Ba2Ag4Ga3Al (C222), neutral Al-on-Ag antisite (site 1 of 3), 30-atom cell, from the pure elements
functional: HSE06
remark: doubtful: it includes the strain energy of another functional's geometry
E_form: -0.6 eV

Hf2TiMoSi2 (P21/m)
functional: PBEsol
density of states N(E) averaged over approximately E_F ± 0.4 eV: 0.643 states/eV per atom
G_H: 98.72 GPa
polycrystalline Young's modulus (Hill): 248.8 GPa
Poisson's ratio ν_H in the Hill approximation: 0.260
longitudinal acoustic velocity (polycrystalline average): 5.702 km/s
transverse sound velocity v_t of the polycrystalline aggregate: 3.247 km/s

MoGaO₄ (I4₁md, no. 109), neutral Hᵢ center, simulation box of 36 atoms
functional: PBEsol+DMFT
long-time d-shell moment in the paramagnet (maximum over sites): 1.632 μ_B
max. instantaneous d moment: 2.083 μ_B

Bi3Sb3S2Te7 (P1), I substituting for Te (site 1 of 7), 1 in 14
functional: rVV10
remark: doubtful
substitutional energy: -0.5 eV

V₁₁Ru (C2/m, no. 12), Ta_{V} center (site 3 of 5), site fraction 1/22
functional: MACE-MPA-0 (machine-learned potential)
substitutional energy: 0.3 eV

SnSi₄C (Imm2, no. 44)
functional: PET-MAD-S 1.6 (machine-learned potential)
softest optical mode frequency at q = 0 (negative if unstable): 116.2 cm⁻¹

HfPdSi2 (Pmc21), (010) surface, 7.0 Å film
functional: PBEsol
density of states N(E) averaged over approximately E_F ± 0.2 eV: 0.693 states/eV per atom

TiRhP(10-10) surface (P-62m, no. 189), 5.4 Å slab
functional: PBEsol
remark: doubtful: the cell's symmetry or starting geometry may have kept it from a lower structure
vacuum work function: 3.9 eV

Ti2GeN (R-3m), (11-20) surface, 7.5 Å film
functional: LDA
vacuum work function: 3.4 eV

HfTaVSi₆ (P2, no. 3), As_{Si} center (next to 1 Hf, 5 Si, 1 Ta and 3 V), site fraction 1/24
functional: HSE06
density of states N(E) averaged over approximately E_F ± 0.4 eV: 0.227 states/eV per atom

SrLaSi₄(1 0 0) surface (I-4m2, no. 119), 4.4 Å slab
functional: PBEsol
vacuum work function: 3.1 eV

niobium digermanide (P3₂12, no. 153), Bi_{Ge} center, site fraction 1/18
functional: r2SCAN
density of states N(E) averaged over approximately E_F ± 0.4 eV: 0.344 states/eV per atom

YIrBi (P-62m), (10-10) surface, 6.6 Å film
functional: r2SCAN+SOC
density of states N(E) averaged over approximately E_F ± 0.2 eV: 0.575 states/eV per atom

MgZn₇S₇Se (P3m1, no. 156), neutral V_{S} center (site 7 of 7), vs. pure elements, 48 atoms/cell
functional: r2SCAN
E_form: 4.2 eV

La3Ag2Zn (P4/mmm)
functional: r2SCAN+SOC
E_form: -0.3 eV/atom

TaCo₄Ga₃(1 0 0) surface (I4/mmm, no. 139), 4.1 Å slab
functional: PBEsol
specific surface energy: 2.0 J m⁻²